Simulation summary

Calculations on CrB-type VB [Cmcm] (at a temperature of 300 K) with r2SCAN yield a median free path ℓ of the phonons that carry heat of 360 nm, a median heat-carrier speed of 5.8 km/s and a thermal-conductivity-weighted median phonon lifetime of 52 ps.
Calculations on CaMg6VO8 [P4/mmm] (at 300 K) with r²SCAN+U yield a median free path ℓ of the phonons that carry heat of 93 nm, a median heat-carrier speed of 5.3 km/s and a thermal-conductivity-weighted median phonon lifetime of 18 ps.
With r2SCAN, we obtain for hexagonal Zr3O [P6_322] (at a temperature of 300 K) a median free path ℓ of the phonons that carry heat of 34 nm, a median heat-carrier speed of 2.5 km/s and a thermal-conductivity-weighted median phonon lifetime of 15 ps.
With r²SCAN+rVV10, we obtain for LaPS4 [I41/acd] (at 300 K) a median free path ℓ of the phonons that carry heat of 79 nm, a median heat-carrier speed of 2.2 km/s and a thermal-conductivity-weighted median phonon lifetime of 35 ps.